PBE predicts that Ti substituting for Nb (site 2 of 3) in TaNb3C3 (R3m) (under +1.5% of biaxial strain in the (0001) plane (on the ordered crystal's own axes), 1 in 12) has a substitution energy of -0.11 eV. rev-vdW-DF2 predicts that the neutral Lu self-interstitial (Luᵢ) in ScLuSi₂O₇ (C2) (33 atoms per supercell) has a calculated widest gap near the Fermi level of 3.611 eV and a calculated gap between filled and empty levels of 0.099 eV. PBEsol predicts that Cr5NbC6 (Pmmm) has a density of 6.703 g/cm³, a mean distance to the nearest neighbour of 2.028 Å, a lattice constant a of 2.923 Å, a lattice constant b of 4.150 Å, a lattice constant c of 8.678 Å and a mean distance from Cr to its 6 nearest neighbours of 2.050 Å. PW91 predicts that a tetragonal tin monophosphide(100) slab (5.8 Å thick film) (remark: doubtful: it includes the strain energy of another functional's geometry) has a surface energy of 0.67 J/m². PBE predicts that Sc₂GaN₃ (P3m1) has a lattice constant a of 3.456 Å and a lattice constant c of 15.73 Å. vdW-DF-cx gives a neutral vacant F site (Va(F)) (site 2 of 3) in LiNa₅F₆ (P3̄m1) (36 atoms per supercell) (remark: doubtful) a net spin moment of the cell of 1 μB. PBE gives the (100) surface of Ca2CuO2Cl2 (I4/mmm) (3.8 Å film) a work function of 5.35 eV. LDA predicts that a VHfO₄(001) slab (P2₁) (14.9 Å thick film) has a net magnetic moment of 0.17 μB per atom. revPBE gives a (100) slab of yttrium orthotantalate (YTaO₄) (I4̄m2) (8.0 Å thick film) an ionization potential of 6.21 eV. PBEsol gives P incorporated on the C sublattice (P(C)) (site 6 of 8) in HfSiC₂ (P1) (1 of 16 replaced) a substitution energy of -0.30 eV. MACE-MPA-0 (machine-learned potential) predicts that an orthorhombic palladium monosilicide(001) slab (12.2 Å thick film) has a surface energy of 1.47 J/m². PBE+D3 predicts that a (112̄0) slab of trimagnesium diphosphide (Mg₃P₂) (P3̄m1) (12.4 Å thick film) has an ionization potential of 4.29 eV. PBE predicts that a neutral Mn-on-Zn antisite in ZnMn2Se4 (I41/amd) (28-atom cell, from the pure elements) has a formation energy of 0.54 eV. WC predicts that C incorporated on the N sublattice (C(N)) (site 2 of 2) in β-trisilicon tetranitride (P6₃/m) (6.25% C doping) has a net spin moment of the cell of 1 μB and a largest spin moment on one atom of 0.682 μB. r²SCAN predicts that a (001) slab of germanium (Ge) (H-terminated 13.0 Å slab) has an electron affinity of 3.82 eV. r²SCAN gives neutral antisite Mo on the Se sublattice (Mo(Se)) (site 1 of 2) in Mo₂SSe₂Te (P3m1) (24 atoms per supercell) a calculated widest gap near the Fermi level of 0.398 eV and a calculated gap between filled and empty levels of 0.000 eV. HSE06 predicts that In incorporated on the Pb sublattice (In(Pb)) in tetragonal lead(II) titanate (25% In doping) (remark: doubtful) has a calculated widest gap near the Fermi level of 1.023 eV. PET-MAD-S 1.6+D3(BJ) (machine-learned potential) gives a sheet of ordered Bi₂S₁.₅Te₁.₅ (Cm) (1L) a cleavage energy of 0.36 J/m². AM05 gives Ba2N (R-3m) (remark: doubtful: it includes the strain energy of another functional's geometry) a formation energy of -0.61 eV per atom. PBEsol gives a RuTiGe(001) slab (P4/nmm) (12.1 Å thick film) a work function of 3.91 eV. PBE predicts that a TiTa₃(010) slab (Cmmm) (7.0 Å thick film) has a density of states within about 0.2 eV of the Fermi level of 1.603 states/eV per atom. r2SCAN+rVV10 gives a sheet of Hf2N2ClBr (R3m) (3 layers) (remark: doubtful) an ionization potential of 6.16 eV. SCAN predicts that PbHgS₂ (P4/mmm) has a density of states within about 0.4 eV of the Fermi level of 0.205 states/eV per atom. PBE predicts that a neutral vacant Ru site (Va(Ru)) (site 1 of 2) in ordered W₀.₅Mo₀.₅Ru₃ (P6̄m2) (24 atoms per supercell) has a density of states within about 0.4 eV of the Fermi level of 1.016 states/eV per atom.